compound; space group; theory; result
BeZnSe2; #115; r2SCAN; "per-axis rms displacement of Zn atoms from equilibrium at 0 K 0.046 Å; per-axis rms displacement of Be atoms from equilibrium at 0 K 0.070 Å; per-axis rms displacement of Se atoms from equilibrium at 0 K 0.040 Å"
Cd2PCl2; P21/c; r2SCAN; "per-axis rms displacement of Cd atoms from equilibrium at 0 K 0.050 Å; per-axis rms displacement of P atoms from equilibrium at 0 K 0.049 Å; per-axis rms displacement of Cl atoms from equilibrium at 0 K 0.064 Å"